r2SCAN run on cubic CoLa6Sn2 (Fm-3m, cubic) finished: calculated band gap with spin-orbit coupling = 0.00 eV